Calculated properties

Formula, Symmetry, System, Functional, Remark, Isotropic ³¹P hyperfine coupling a [MHz], Axial ³¹P hyperfine coupling b (A∥ = a + 2b) [MHz]
zinc blende GaP, "F-43m, no. 216", "Ru_{Ga} center, charge -1, spin 1, about C3v symmetry, nucleus: P with 4 Ga at 2.35 to 2.37 Å, 5.95 Å from the atom with the most spin, mean of 6 alike", PBEsol on HSE06 geometries, the ground state is unsure; the isotropic part lacks core polarization; in a test radical the isotropic part was over 25% off the all-electron value, 45.2, 3.96